Calculated properties

aqueous [Sr(C2O4)(OH)(H2O)5]⁻, distorted dodecahedral, singlet, ligand bound by 2 carboxyl O; ligand, in any protonation state: oxalate by ωB97M-V/SMD//B3LYP-D4 with no outer waters → partial charge on Sr from IAO population analysis 1.78 e, IAO charge of oxalate -1.90 e, mean IAO fragment charge per aquo ligand -0.01 e, net IAO charge on coordinated hydroxide -0.81 e, maximum hydrogen IAO charge 0.422 e